Simulation summary

Crystal & Case & Theory & Result \\
\hline
gaseous Cu(hfac)(SMe2) & hfac: hexafluoroacetylacetonato & PBE0-D3(BJ) & dipole moment of the molecule, μ 6.68 D; orbital energy of the HOMO -6.56 eV; calculated HOMO–LUMO gap 4.51 eV; E$_{ZPVE}$ 379.5 kJ/mol; entropy at 298 K and standard pressure 607 J/(mol K); harmonic IR peak position of the most intense band 1189 cm^-1 \\
gaseous ZnEt2(C2H4) & - & PBE0-D3(BJ) & dipole moment of the molecule, μ 0.58 D; orbital energy of the HOMO -6.39 eV; calculated HOMO–LUMO gap 5.74 eV; E$_{ZPVE}$ 475.1 kJ/mol; entropy at 298 K and standard pressure 466 J/(mol K); harmonic IR peak position of the most intense band 3023 cm^-1 \\
gaseous VO2F & name: fluorodioxovanadium & ωB97M-V without VV10//ωB97X-D3(BJ) & permanent dipole moment (PDM) 2.18 D \\
gaseous ScCl2 & name: scandium dichloride & ωB97M-V without VV10//ωB97X-D3(BJ) & permanent dipole moment (PDM) 0.05 D \\
gaseous GeF(OH) & name: fluoro(hydroxo)germanium & ωB97M-V without VV10//ωB97X-D3(BJ) & permanent dipole moment (PDM) 0.90 D \\
isolated neutral He–N atom pair & lowest electronic state found, positive if the N end is positive & scalar-relativistic r2SCAN & electric dipole moment μ(r = 1.2 Å) -1.55 D; electric dipole moment μ(r = 1.3 Å) -0.91 D; electric dipole moment μ(r = 1.4 Å) -0.76 D; electric dipole moment μ(r = 1.5 Å) -0.61 D; electric dipole moment μ(r = 1.6 Å) -0.48 D; electric dipole moment μ(r = 1.8 Å) -0.28 D \\
gaseous MoHCl(CO)5 & - & ωB97X-D3(BJ) & electric dipole magnitude 2.88 D \\
gaseous AlCl3(thf) & thf: tetrahydrofuran & PBE0-D3(BJ) & dipole moment of the molecule, μ 7.43 D; orbital energy of the HOMO -8.39 eV; calculated HOMO–LUMO gap 7.77 eV; E$_{ZPVE}$ 327.8 kJ/mol; entropy at 298 K and standard pressure 448 J/(mol K); harmonic IR peak position of the most intense band 552 cm^-1 \\
gaseous CF2=C=CF2 & name: tetrafluoroallene & ωB97M-V without VV10//ωB97X-D3(BJ) & permanent dipole moment (PDM) 0.00 D; mean static electronic polarizability volume α′ 6.42 Å^3 \\
gaseous SbH2I & - & PBE0-D3(BJ) & dipole moment of the molecule, μ 1.97 D; orbital energy of the HOMO -7.19 eV; calculated HOMO–LUMO gap 5.08 eV; E$_{ZPVE}$ 36.5 kJ/mol; entropy at 298 K and standard pressure 299 J/(mol K); harmonic IR peak position of the most intense band 1958 cm^-1 \\
gaseous VMe4 & - & PBE0-D3(BJ) & dipole moment of the molecule, μ 0.00 D; orbital energy of the HOMO -6.35 eV; calculated HOMO–LUMO gap 4.24 eV; E$_{ZPVE}$ 359.5 kJ/mol; entropy at 298 K and standard pressure 414 J/(mol K); harmonic IR peak position of the most intense band 604 cm^-1 \\
gaseous Mo(NtBu)2(Me-amd)2 & Me-amd: N,N'-dimethylacetamidinato & PBE0-D3(BJ) & dipole moment of the molecule, μ 1.95 D; orbital energy of the HOMO -5.40 eV; calculated HOMO–LUMO gap 5.00 eV; E$_{ZPVE}$ 1352.9 kJ/mol; entropy at 298 K and standard pressure 832 J/(mol K); harmonic IR peak position of the most intense band 1272 cm^-1 \\
gaseous MoHCp2I & - & ωB97X-D3(BJ) & electric dipole magnitude 5.73 D \\
gaseous Ru(OH) & name: hydroxoruthenium & ωB97M-V without VV10//ωB97X-D3(BJ) & permanent dipole moment (PDM) 3.31 D \\
isolated neutral Co–Tc atom pair & lowest electronic state found, positive if the Tc end is positive & scalar-relativistic r2SCAN & electric dipole moment μ(r = 0.25 Å) -0.89 D; electric dipole moment μ(r = 0.3 Å) -0.85 D; electric dipole moment μ(r = 0.35 Å) 0.66 D; electric dipole moment μ(r = 0.4 Å) 0.76 D; electric dipole moment μ(r = 0.45 Å) 2.46 D; electric dipole moment μ(r = 0.5 Å) 1.79 D \\
gaseous Ta(CH3CH(CH3)O)F4 & - & ωB97X-D3(BJ) & electric dipole magnitude 4.38 D \\